Simulation summary

crystal & system & method & remark & result \\
\hline
low-density a-InGaZnO$_4$ (ρ = 5.53 g/cm³) & O atom (bonded to 1 In, 1 Ga and 1 Zn; 3.44 Å from the defect) at an O vacancy (charge +2; the missing O was bonded to 1 In, 1 Ga and 2 Zn; nearest metals Zn at 1.5 Å, Ga at 2.3 Å, In at 2.4 Å, Ga at 3.2 Å and Zn at 3.3 Å) & LAK on r2SCAN geometries & such values missed their lab check; a learned potential made the glass & quadrupole coupling C_Q of ¹⁷O 5.53 MHz \\
the reaction SiCl4* → SiCl3* + Cl* on Si-terminated C54-TiSi2(111) precovered with 13.2 F per nm² & 1.36 nm² cell & optB88-vdW//rev-vdW-DF2 & the same calculation in rev-vdW-DF2 missed its lab check on clean surfaces' barriers; the surface itself rearranges; the layer rearranges into a lower form than its reference; the layer has a lower arrangement that the search missed; the barrier may be too high, as the path starts above the reactants' lowest state; counts from the reactant's rearranged layer; the top may be too high, as its layer is in a higher form than the reactant's; the search may have missed a lower arrangement of the layer; may include a further rebuilding of the surface; the layer is metastable & activation barrier from the adsorbed reactant 2.86 eV \\
a-In–Ga–Zn–O with cation ratio In:Ga:Zn = 2:1:3 & O atom (neighbours Ga at 1.89 Å (which has 4 O), Zn at 2.07 Å (5 O), Zn at 2.09 Å (4 O), In at 2.20 Å (6 O)), defect-free, quenched sample 5, 1 eV broadening, energy scale calibrated to ZnO's measured peak & r2SCAN with half a core hole & not checked against measurements; a learned potential made the glass & peak cross-section of the O K-edge absorption (1st of 2 peaks) 1.12 Mb; peak cross-section of the O K-edge absorption (2nd of 2 peaks) 1.09 Mb \\
the aqueous cleavage of the Si-H bond of SiF3-H by water (helped by NH3) & 3 further explicit waters, etchant at 1 mol/L, associative path & LC-ωPBE-D3(BJ)/SMD//B3LYP-D4 & this method missed its lab check & Gibbs energy of the reactant complex relative to the separated reactants (25 °C) 33.6 kJ/mol; Gibbs energy of the first intermediate relative to the separated reactants (adduct, 25 °C) -44.6 kJ/mol; Gibbs energy of the second transition state relative to the separated reactants (Si-O forms, 25 °C) -5.7 kJ/mol; Gibbs energy of the second intermediate relative to the separated reactants (adduct, 25 °C) -10.7 kJ/mol; Gibbs energy of the third transition state relative to the separated reactants (Si-H breaks and 3 H transfers, 25 °C) 42.5 kJ/mol; Gibbs energy of the product complex relative to the separated reactants (25 °C) -126.9 kJ/mol \\
wurtzite gallium mononitride & Ge$_{Ga}$-Mn$_{Ga}$ complex, net spin 3 μB at charge +2 and 4 μB at charge +1 & HSE06 + one-dimensional multiphonon theory & the pair isn't bound at some charges; such values missed their lab check badly, and real capture can be far faster & direct multiphonon capture cross-section at 300 K (hole capture at charge +1) 8.9e-17 cm²; direct multiphonon capture cross-section at 150 K (hole capture at charge +1) 2.1e-17 cm²; direct multiphonon capture cross-section at 450 K (hole capture at charge +1) 1.6e-16 cm²; direct multiphonon capture coefficient at 300 K (hole capture at charge +1) 9e-10 cm³/s; activation energy of the capture cross-section near 300 K (hole capture at charge +1) 0.04 eV \\
Ir(111) (clean) & band of the in-plane vibration of H bonded to three Ir (the 3rd highest in wavenumber of 3 such; one mode per cell) at the reacting site after the step SiH3* → SiH2* + H* (earlier: SiH4 dissociates at its bond to H), 1.0 nm² cell & r2SCAN+rVV10 & not checked against measurements; one H had left the Si atom beforehand, which the equation doesn't show; the product may have lower forms & infrared intensity (per cell, field normal to the surface) 0.0 km/mol \\
amorphous In-Ga-Zn oxide (In:Ga:Zn = 3:2:1) & In atom (bonded to 6 O; 3.88 Å from the defect) at an O vacancy (charge +2; the missing O was bonded to 1 In and 2 Ga; nearest metals In at 2.3 Å, Ga at 2.3 Å, Ga at 2.4 Å, In at 2.9 Å and In at 3.4 Å) & DFT-r2SCAN & such values missed their lab check, which had only other elements; a learned potential made the glass; includes a lasting rearrangement of the glass & quadrupole coupling C_Q of ¹¹⁵In 178 MHz; field-gradient asymmetry η 0.58 \\
the aqueous equilibrium [Y(H2O)8]³⁺ + Br⁻ ⇌ [YBr(H2O)7]²⁺ + H2O & - & r2SCAN-D4/SMD//B3LYP-D4 with no outer waters & the same calculation in ωB97M-V/SMD missed its lab check; the method's mean absolute error on like measurements is 10.1 log units & log10 of the binding constant at 25 °C 2.6 \\
bare Si(100), with buckled dimers (p(2×2)) & Si atom (in Cl2Si; bonded to 2 Cl, and to 2 Si of the surface) of the adsorbed product of the step SiCl3* → SiCl2* + Cl* (earlier: Si2Cl6 dissociates at its bond to SiCl3; SiCl3 = trichlorosilyl), coverage 0.85 per nm² & r2SCAN ΔSCF on r2SCAN+rVV10 geometries & its lab check passed, but had no case like this; the product may have lower forms & core-level Si 2p3/2 binding energy (from the vacuum level of the adsorbate-free surface, calibrated to one measured line) 106.23 eV; core-level Si 2p3/2 binding-energy shift (relative to the substrate's own line) 1.99 eV; initial-state part of the Si 2p3/2 shift (relative to the substrate's own line) 1.66 eV; final-state (screening) part of the Si 2p3/2 shift (relative to the substrate's own line) 0.33 eV \\
additional platinum atom in the amorphous Si$_3$N$_4$ matrix & mean over cells' lowest sites & DD-PBE0 on r2SCAN geometries & not checked against measurements; a learned potential made the glass; the guest binds to a flaw of the glass in some cells; charge or spin leaves the guest in some cells & transition level above valence band (0/-1) 3.35 eV \\
aqueous conversion of [Hf(C2H3O2)(OH)2(H2O)4]⁺ (distorted dodecahedral, singlet, ligand bound by 2 carboxyl O) to [Hf(C2H3O2)(OH)2(H2O)3]⁺ (octahedral, singlet, ligand bound by 1 carboxyl O) & balanced by liquid water; ligand, in any protonation state: acetate & r2SCAN-D4/SMD//B3LYP-D4 with no outer waters & not checked against measurements & standard Gibbs energy change at 25 °C -6.3 kJ/mol \\
elementary step *N$_2$H$_4$ → 2 *NH$_2$ on Ru(0001) in the presence of 5.9 preadsorbed C$_2$H$_5$ species per nm² & 1.02 nm² cell & harmonic transition-state theory on rev-vdW-DF2 & this method missed its lab check on clean surfaces' barriers; any barrier to entering the layer is left out & log10 of the reaction probability per collision from the gas (300 °C, if the layer doesn't block it) -2.7 \\